Simulation summary

Within r2SCAN+rVV10, Bi₂BaSb in No. 123 is found to have a theoretical density of 8.68 g/cm³, a formation energy with respect to competing phases of 98 meV atom⁻¹, a cohesive energy of 3.08 eV atom⁻¹ and a density of states at the Fermi level of 0.50 per eV per atom.

Within r2SCAN+rVV10, CaCu4As2 in R-3m is found to have a theoretical density of 6.74 g/cm³, a formation energy with respect to competing phases of 17 meV atom⁻¹, a cohesive energy of 3.96 eV atom⁻¹ and a density of states at the Fermi level of 0.19 per eV per atom.

Within r2SCAN+rVV10, AuAgCs₃I₅ in No. 9 is found to have a theoretical density of 5.29 g/cm³ and a cohesive energy of 2.77 eV atom⁻¹.

Within PBEsol, PtNa₂H₃ in No. 131 is found to have a theoretical density of 5.45 g/cm³ and a density of states at the Fermi level of 0.10 per eV per atom.